First-principles data

Q: What does DFT-r2SCAN give for orthorhombic CuPtPS2 (Cmc2_1, orthorhombic)?
A: The mh* along a is 0.29 m_0, the b-axis hole effective mass is 0.70 m_0 and the mh* along c is 0.88 m_0.

Q: What does DFT-r2SCAN give for brannerite-type CuV2O6 (C2/m, monoclinic)?
A: The b-axis hole effective mass is 3.0 m_0 and the mh* (24° from c*) is 9.9 m_0.

Task: estimate the DFT-r2SCAN result for trigonal NaPtAtO6 (P312, trigonal).
Answer: hole effective mass mh* in the (001) plane 2.8 m_0 and mh* along c 3.8 m_0

Task: estimate the DFT-r2SCAN result for rhombohedral Rb3(B12H12)At (R-3m, rhombohedral).
Answer: hole effective mass mh* in the (001) plane 2.5 m_0 and mh* along c 2.4 m_0

Q: What does DFT-r2SCAN give for tetragonal LiTl4F5 (I4/m, tetragonal)?
A: The hole effective mass mh* in the (001) plane is 1.4 m_0 and the mh* along c is 0.97 m_0.

Task: estimate the r2SCAN+rVV10 result for monoclinic Bi4CdS7 (Cm, monoclinic).
Answer: valence-band hole effective mass at an angle of 14° to a 0.52 m_0, b-axis hole effective mass 0.54 m_0 and mh* (14° from c*) 1.1 m_0

Task: estimate the r2SCAN+rVV10 result for monoclinic Tl2HgSnBr4 (C2/m, monoclinic).
Answer: hole effective mass mh* at 9° from [001] 0.47 m_0, b-axis hole effective mass 0.85 m_0 and hole effective mass at 9° from the normal to the bc plane 2.2 m_0

Task: estimate the r2SCAN+U result for monoclinic BeMnPaO5 (C2/c, monoclinic).
Answer: effective hole mass 8° away from the [10−1] direction 3.2 m_0, effective hole mass 8° away from the [101] direction 4.1 m_0 and b-axis hole effective mass 4.8 m_0

Task: estimate the DFT-r2SCAN result for monoclinic CuSbAsO6 (C2/c, monoclinic).
Answer: mh* (10° from c*) 2.8 m_0, b-axis hole effective mass 3.2 m_0 and valence-band hole effective mass at an angle of 10° to a 4.1 m_0

Q: What does r2SCAN+rVV10 give for Rb2VTe2S (P-1)?
A: The valence-band hole effective mass at an angle of 10° to a is 6.2 m_0, the effective hole mass 19° away from the [01−1] direction is 16 m_0 and the effective hole mass 12° away from the [1−1−1] direction is 27 m_0.

Q: What does r2SCAN+U give for trigonal MnInPaO6 (P312, trigonal)?
A: The hole effective mass mh* in the (001) plane is 3.4 m_0 and the mh* along c is 1.7 m_0.

Task: estimate the DFT-r2SCAN result for orthorhombic Li7Sr2CuN4 (Imm2, orthorhombic).
Answer: mh* along a 0.60 m_0 and b-axis hole effective mass 5.4 m_0